Computed values

Crystal  Space group  Case  Functional  Remark  Result
Ta3NbO10  Pm  neutral O vacancy (site 8 of 10), 28-atom cell, from the pure elements  DFT-PBE  doubtful: it includes the strain energy of another functional's geometry  E_f 5.8 eV
MgCdZn2S4  P3m1  (11-20) surface, 9.8 Å film  HSE06@PBE  -  theoretical minimum direct band gap 3.366 eV